Formula & Space group & Functional & Result & lab value \\
\hline
L12 LiAl$_{3}$ & - & rev-vdW-DF2 & G (polycrystalline average) 42.7 GPa; Young's modulus (isotropic average) 105 GPa; polycrystalline Poisson's ratio ν 0.225; C$_{11}$ 132 GPa; C$_{12}$ 29.0 GPa; C$_{13}$ 29.0 GPa & - \\
triclinic niobium pentabromide & No. 2 & r2SCAN+rVV10 & a-axis lattice constant 6.485 Å; unit-cell edge length b 7.067 Å; lattice parameter c 9.614 Å; angle between the b and c axes 108.93 degrees; β 90.89 degrees; lattice angle γ 116.15 degrees & - \\
monoclinic dibismuth trimolybdenum dodecaoxide & No. 14 & HSE06, corrected for spin-orbit coupling & calculated band-gap energy 3.7 eV & band gap = 2.88 eV \\
zinc-blende AlP & F-43m & BLYP & G (polycrystalline average) 49.8 GPa; Young's modulus (isotropic average) 122 GPa; polycrystalline Poisson's ratio ν 0.229; C$_{11}$ 122 GPa; C$_{12}$ 51.8 GPa; C$_{13}$ 51.8 GPa & - \\